DFT results

1. freestanding rutile-type TiO2 (P42/mnm) nanosheet with (110) faces and a thickness of 6 cation layers, 2×1 cell, bare, doped with 1 Ca for Ti and 1 O vacancy per 38 Å² cell, dopants in the second cation layer: one-shot HSE06 on r²SCAN+rVV10 orbitals and geometries (remark: not checked against measurements; includes a move of the O vacancy to the surface) solution energy (taking up rock-salt CaO and giving off rutile TiO2) 1.286 eV per Ca
2. vacuum-separated ZrO2 (100) slab containing 6 cation planes and constructed from the non-centrosymmetric orthorhombic structure (space group Pca2_1), polar axis c, 1×2 cell, bare, doped with 1 Ca for Zr and 1 O vacancy per 51 Å² cell, dopants in the second cation layer: LDA on r²SCAN+rVV10 geometries (remark: not checked against measurements) ΔE_sol per Ca, B1 CaO → m-ZrO2 0.428 eV per Ca, change in vacuum-level offset upon doping (face nearer the dopants minus far face) 0.49 eV